First-principles data

Crystal & Symmetry & System & Method & Remark & Result \\
\hline
pristine (-111) facet of m-ZrO2 & - & C atom (in C3H9Si; bonded to 3 H and Si; one of 3 alike) of reacted SiMe3F (split into C3H9Si (on O) and F (on Zr)), adsorbate coverage of 0.75 per nm² & HSE06 ΔSCF on r2SCAN+rVV10 geometries & its lab check passed, but had no case like this; other products may be lower & C 1s binding energy (referenced to the vacuum level of the adsorbate-free surface, calibrated to one measured line) 289.24 eV \\
clean β-Si3N4 (0001) surface after reconstruction & - & one impact of a neutral 5 eV H atom, θ = 0°, aim point 0.1 Å from the topmost Si, impact parameter 0.10 Å to an Si 0.6 Å below the top and 1.66 Å to an N at the top, T = 0 K & PBEsol molecular dynamics & not checked against measurements; one trajectory, not a mean & exit energy of the reflected H 4.49 eV; energy ratio E1/E0 of the scattered H projectile 89.7 % \\
CoCp(CO)2 adsorbed on Si-terminated CoSi2(111) precovered with 2.7 N(CH3)2 per nm² & - & simulation cell of 1.49 nm² in the surface plane & rev-vdW-DF2 & this method missed its lab check on clean surfaces & energy of adsorption (negative = exothermic) -1.21 eV; ΔΔE_ads vs. clean surface (positive = weaker binding) 0.11 eV \\
clean Ir(111) & - & reaction Ti(NMe2)4 → Ti(NMe2)3* + NMe2* (dissociative adsorption), 1.02 nm² slab cell & r2SCAN+rVV10 & crowded by its periodic images; the saddle may be that of another motion & TS bond length of the Ti–N bond that is cleaved 3.84 Å; lower bound on the TS imaginary frequency 156 cm-1 \\
clean Pd(111) surface after uptake of 5.1 Cl atoms/nm² & - & reaction Cl(g) → Cl(surface), lateral cell area of 0.79 nm² & r2SCAN+rVV10 & this method missed its lab check; its electronic state is in doubt; r2SCAN+rVV10's magnetism here may be an artefact & coverage-averaged reaction energy, 0 → this coverage -3.37 eV \\
monoclinic HfO2(-111) ALD starting surface with 2.3 terminal hydroxyls and 2.3 bridging hydroxyls (OH) per nm² & - & reaction O-H* + Ga(NMe2)3 → O-Ga(NMe2)2* + HNMe2 (first ligand exchange), 1.31 nm² slab cell & rev-vdW-DF2//r2SCAN+rVV10 & r2SCAN+rVV10 missed its lab check on barriers; the reference surface relaxed to a lower form; the surface rearranged as it relaxed & energy barrier measured from the adsorbed state 0.49 eV; ΔE‡ measured from the infinitely separated reactants -2.18 eV; backward barrier from the adsorbed products 1.00 eV; Ea,overall incl. desorption (largest energy increase from any state to a later one) 0.73 eV \\
gaseous TaCl2(OMe) & - & name: dichloro(methoxo)tantalum & binary-encounter-Bethe (BEB) theory on G0W0 levels//ωB97X-D3(BJ) & not checked against measurements; spin-contaminated & kiz (Maxwellian, Te = 2 eV) 1.3e-15 m³/s; kiz (Maxwellian, Te = 3 eV) 6.5e-15 m³/s; kiz (Maxwellian, Te = 5 eV) 3.1e-14 m³/s; kiz (Maxwellian, Te = 10 eV) 1.3e-13 m³/s \\
reaction H2O* + O* → 2 OH* on Al/Rh-terminated RhAl(110) precovered with 8.9 O per nm² & - & simulation cell of 1.01 nm² in the surface plane & RPBE//rev-vdW-DF2 & the surface itself rearranges; the layer rearranges into a higher form than its reference, and a lower one may exist; may include a further rebuilding of the surface & activation barrier from reactants adsorbed at infinite separation 0.24 eV; reverse reaction barrier with respect to separately adsorbed products 0.99 eV; difference in gas-referenced transition-state energy between the covered and clean surfaces (covered − clean) -0.38 eV \\
N2O* → N2* + O* on Rh(111) at an hfac precoverage of 1.3 nm⁻² & - & 1.57 nm² cell, hfac: hexafluoroacetylacetonate & rev-vdW-DF2 & this method missed its lab check on clean surfaces' barriers; the clean surface's cell may differ in width & difference in gas-referenced transition-state energy between the covered and clean surfaces (covered − clean) 0.00 eV \\
a-InGaO (In:Ga = 2:1) & - & In atom (with a share of the trapped electrons; neighbours O at 2.15, 2.26 and 2.31 Å; nearest metal Ga at 2.86 Å; 1.5 Å from the defect) at an O vacancy (charge 0; the missing O was bonded to 1 In and 2 Ga; nearest metals In at 1.5 Å, Ga at 1.9 Å, In at 3.2 Å, Ga at 3.2 Å and Ga at 3.4 Å) & r2SCAN ΔSCF & not checked against measurements; a learned potential made the glass; includes a lasting rearrangement of the glass & In 3d XPS binding energy shift vs. the mean over In atoms in the defect-free film -0.17 eV \\
zinc-blende ZnSe & F-43m, #216 & substitutional antimony on the selenium site, -1 charge state, excluding phonon scattering by free carriers & HSE06 (partly with r2SCAN force constants) + T-matrix and Boltzmann transport & the same calculation in r2SCAN missed its lab check on dopants that give free carriers; the defect's scattering is probably a little low; the change in the bonds probably reaches beyond the atoms calculated & lattice thermal conductivity (LTC) with 1 × 10^17 defects/cm^3 at T = 300 K 17.5 W/(m K); κL at 300 K with 1 × 10¹⁸ defects/cm³ 17.5 W/(m K); κph (T = 300 K, n_def = 1 × 10¹⁹ cm⁻³) 17.2 W/(m K); phonon thermal conductivity at 300 K and a defect density of 1 × 10²⁰ cm⁻³ 15.0 W/(m K); lattice thermal conductivity at 300 K for a defect concentration of 1 × 10²¹ cm⁻³ 9.16 W/(m K) \\
a-In–Ga–Zn–O with cation ratio In:Ga:Zn = 3:2:1 & - & nearest metal to an H on metal at an O vacancy holding one H (charge -1; with two electrons trapped on metals) & r2SCAN ΔSCF & not checked against measurements; a learned potential made the glass; most sites may ionize in a larger cell; some sites include a lasting rearrangement of the glass; most sites are probably less stable than at charge +1 & Ga 2p XPS BE shift variability between sites where the probed atom is Ga (1 SD, n = 15) 0.33 eV; In 3d XPS BE shift variability between sites where the probed atom is In (1 SD, n = 12) 0.25 eV; Zn 2p XPS BE shift variability between sites where the probed atom is Zn (1 SD, n = 4) 0.35 eV \\
α-cristobalite SiO2(101) with 4.9 Q³ silanols/nm² & - & O atom (in C4H13N2O3Si; bonded to O and C) of the adsorbed product of the step O-SiH(NMe2)2* + O3 → O-SiH(NMe2)(NMeCH2-OOOH)* (earlier: SiH(NMe2)3 binds at O-H and loses NMe2 as HNMe2), adsorbate coverage of 0.61 per nm² & r2SCAN ΔSCF on r2SCAN+rVV10 geometries & its lab check passed, but had no case like this; the product may have lower forms & initial-state contribution to the O 1s core-level shift relative to the substrate peak 1.51 eV \\
gaseous ReF4 & - & name: rhenium tetrafluoride & G0W0@ωB97X-D3(BJ)//ωB97X-D3(BJ) & not checked against measurements & binding energy of occupied level 7, counted from the highest, with levels of like energy grouped 16.0 eV; binding energy of occupied level 8, counted from the highest, with levels of like energy grouped 16.2 eV; binding energy of occupied level 9, counted from the highest, with levels of like energy grouped 17.4 eV; binding energy of occupied level 10, counted from the highest, with levels of like energy grouped 17.8 eV; binding energy of occupied level 11, counted from the highest, with levels of like energy grouped 18.1 eV; binding energy of occupied level 12, counted from the highest, with levels of like energy grouped 18.6 eV \\
sixfold-coordinated site on GaF3(01-12) & - & ligand transfer F* + TiCl4 → Cl* + TiFCl3, which hands Cl to a top Ga atom (originally bonded to 6 F), lateral cell area of 2.01 nm² & r2SCAN+rVV10 & the saddle covers only part of the step; the saddle may be that of another motion & ZPE correction to the activation energy from the adsorbed state -0.03 eV; zero-point energy correction to the transition-state energy, relative to the separated reactants 0.02 eV \\
a-InZnO (In:Zn = 5:1) & - & O atom (bonded to 3 In at 2.04 to 2.12 Å), non-defective cell, melt-quench realization 3 & HSE06 on r2SCAN geometries & such values missed their lab check; a learned potential made the glass & C_Q(¹⁷O) 5.03 MHz \\
amorphous GeSe2 & - & reaction Ge-Se + HBr → Ge-Br + H-Se of one molecule with one Ge-Se bond, at one 2.44 Å bond picked for a low product, with the attacked Ge bonded to 2 Se, and the leaving Se to 2 Ge at an angle of 94° to the bond & r2SCAN+rVV10 & this method missed its lab check on reaction energies; a learned potential made the glass & change in Gibbs free energy on reaction at 1 bar per gaseous species and 25 °C 0.25 eV; change in Gibbs free energy on reaction at 1 bar per gaseous species and 400 °C 0.78 eV; change in Gibbs free energy on reaction at 1 bar per gaseous species and 900 °C 1.45 eV \\
cyclo[C(CHCH3)CHCHCHCH](ads) on NiAl(100), Al-terminated & - & - & rev-vdW-DF2 & this method missed its lab check & energy of adsorption (negative = exothermic) -3.37 eV; formation energy referenced to gas-phase CH4 and H2 4.91 eV \\
Si3Ge:Pb (P-4m2, [Pb] = 7.5×10²⁰ cm⁻³, 2.08% of Si sites) & - & ordered alloy, periodic neutral dopants, site beside 2 Si and 2 Ge, undoped r2SCAN lattice, site symmetry mm2, no SOC & LAK on r2SCAN geometries & the same calculation in HSE06 missed its lab check; another form is close in energy, and other methods may prefer it & computed Δ(EC − EV) on doping for the host-like band edges -0.058 eV \\
gas-phase dissociation Mo(acac)3⁻ → Mo(acac)2⁻ (rearranged) + acac & - & acac: acetylacetonato & ωB97M-V//ωB97X-D3(BJ) & not checked against measurements; spin-contaminated; a ground state's spin is unsure & reaction energy for dissociation at 0 K 3.94 eV \\
hafnium zirconate & Pc, #7 & substitutional tungsten on the hafnium site paired with substitutional aluminum on the hafnium site, polar orthorhombic phase, Hf and Zr in alternate (001) planes, charge -1, spin 1, about C1 symmetry, nucleus: Zr with 7 O at 2.02 to 2.34 Å, 3.41 Å from the atom with the most spin & DD-PBE0 on HSE06 geometries & hardly checked against measurements for such a metal; the isotropic part is numerically unsure by about 3 MHz; the isotropic part lacks core polarization & a_iso(⁹¹Zr) -5.50 MHz \\
zinc-blende carborundum & - & substitutional manganese on the silicon site, 3C polytype, charge 0, spin 3/2, about Cs symmetry, nucleus: Si with 4 C at 1.87 to 1.89 Å, 3.12 Å from the atom with the most spin, mean of 2 alike & r2SCAN on HSE06 geometries & - & Voronoi spin population of the atom 0.023 electrons \\
capacitor at V = 0 (film: wurtzite Al0.67Sc0.33N (0001), both electrodes: TiN (111) with Ti termination) & - & 8 cation planes thick, ordered alloy with zigzag chains of the rarer cation, rock-salt TiN strained to fit the film, single domain, with 1/3 O added for each outermost cation at its top interface, polarized away from the top interface & r2SCAN+rVV10 & not checked against measurements & average out-of-plane polar off-centering of cations relative to anions in the bulk 0.50 Å \\
amorphous In-Ga oxide (In:Ga = 1:1) & - & In atom (with a share of the trapped electrons; neighbours O at 2.15, 2.18, 2.23 and 2.27 Å; nearest metal In at 2.77 Å; 3.96 Å from the defect) at interstitial H (charge -1; as a hydroxyl; nearest metals Ga at 2.4 Å, In at 2.5 Å, In at 2.6 Å, Ga at 2.6 Å and Ga at 2.8 Å) & DFT-r2SCAN & such values missed their lab check, which had only other elements; a learned potential made the glass; it may ionize in a larger cell; metals trap two of the electrons, and in HSE06 such forms are almost never as stable as charge +1; includes a lasting rearrangement of the glass & ¹¹⁵In C_Q -252 MHz; ηQ 0.84 \\
the reaction CH3C(CH3)NCCH2* → CH3CCH3* + CH2CN* on Ni/Si-terminated NiSi(010) (axes b < a < c) & - & - & r2SCAN+rVV10//rev-vdW-DF2 & not checked against measurements & reaction energy relative to isolated adsorbed species, without coadsorbate interactions -0.28 eV \\
bare Si(111) reconstructed 2×2 with adatoms and rest atoms & - & O atom (bonded to C, and to Si of the surface; accepting an H bond from O) of intact adsorbed acetylacetone (enol), adsorbate coverage of 0.65 per nm² & r2SCAN ΔSCF on r2SCAN+rVV10 geometries & not checked against measurements; the real surface's full reconstruction is left out; at best metastable, as a reacted form is lower & ΔBE(O 1s) relative to gas-phase acacH (O bonded to C) -0.47 eV; initial-state part of the O 1s shift (relative to O bonded to C in gaseous Hacac) 1.56 eV; final-state effect on the O 1s binding-energy shift with respect to O bonded to C in gaseous acetylacetone -2.03 eV \\
A-lanthanum(III) oxide & - & oxygen self-interstitial paired with substitutional hafnium on the lanthanum site, charge-state-specific ground-state geometry & DFT-HSE06 & the supercell may bias an open shell's anisotropy; not checked against measurements & (+2/+1) charge transition level above the VBM at -1.5% hydrostatic volume change 0.475 eV; (+2/+1) charge transition level above the VBM at +1.5% hydrostatic volume change 0.562 eV; (+2/+1) charge transition level above the VBM at -2% biaxial strain in the (001) plane 0.420 eV; (+2/+1) charge transition level above the VBM at +2% biaxial strain in the (001) plane 0.505 eV; Fermi level above EV at which the stable charge state changes between +2 and +1, for the lowest-energy defect orientation at -1% strain under uniaxial stress along [100] 0.467 eV; Fermi level above EV at which the stable charge state changes between +2 and +1, for the lowest-energy defect orientation at +1% strain under uniaxial stress along [100] 0.490 eV \\
clean Cu(110) & - & ordered monolayer of the phosphonic acid C10H6F17O3P (R-PO(OH)2 → RPO3H* + ½ H2, R = 1H,1H,2H,2H-perfluorodecyl), areal density 3.19 nm⁻², 2-molecule supercell & BEEF-vdW on rev-vdW-DF2 geometries & this kind of calculation missed its lab check; such changes were mostly too negative; a thicker slab binds a little more weakly & work function shift ΔΦ on coating 0.37 eV \\
SiO2 on (001)-oriented Si0.75Ge0.25 strained to match the silicon lattice & - & O atom (bonded to 2 Si at 1.65 to 1.66 Å with an angle of 147°; 2.5 Å from the defect's centre; 1.2 Å into the amorphous SiO2 from the interface) at a Si dangling bond (backed by two Si and one Ge, a model of the Pb1 centre) with added OH (charge 0; 0.2 Å into the amorphous SiO2 from the interface) in a stack & PBEsol ΔSCF on HSE06 geometries & atoms' shifts narrowly missed their lab check; one small model of the interface; the alloy is an ordered stand-in & O 1s binding energy shift with respect to the same atom without the defect 0.38 eV; O 1s binding-energy shift excluding final-state screening, vs. the same atom with no defect 0.42 eV; final-state contribution to the O 1s core-level shift relative to the same atom without the defect -0.04 eV \\
clean Ru(0001) & - & band of the bend of CH bonded to two C, Pt and Ru (the 8th highest in wavenumber of 8 such; 2 modes per cell) at the reacting site after the step Pt(MeCp)Me3 → C9H15Pt* + H* (Pt(MeCp)Me3 dissociates at a C-H bond of the ring's methyl), lateral cell size 1.0 nm² & r2SCAN+rVV10 & the product may have lower forms & band composition (share of the assigned motion) 67 % \\
bare C54-TiSi2(001) & - & C atom (bonded to 3 H and Si; one of 3 alike) of intact adsorbed SiMe3(OMe), coverage 0.64 per nm² & RPBE ΔSCF on r2SCAN+rVV10 geometries & its lab check passed, but had no case like this; the thin slab distorts; the surface is metastable, as it has a lower form; at best metastable, as a reacted form is lower; a bond of the surface opens; the hole is probably overscreened in this small cell & EB(C 1s) (EF = 0, calibrated to one experimental line) 284.94 eV \\
product complex of the gas-phase silylation MoH2Cp2 + Si2Cl6 → MoH(SiCl3)Cp2 + SiHCl3 & - & S = 0 & ωB97X-D3(BJ) & - & Mo–H separation for the bond that undergoes scission in the reaction 4.02 Å; Mayer bond order of the Mo–H bond broken in the reaction 0.00; scissile Si–Si bond distance 4.58 Å; Mayer BO for the Si-Si bond that undergoes cleavage 0.00; Mo-Si bond distance (bond that forms during the reaction) 2.45 Å; molybdenum-silicon bond order from Mayer analysis for the bond that the reaction forms 0.95 \\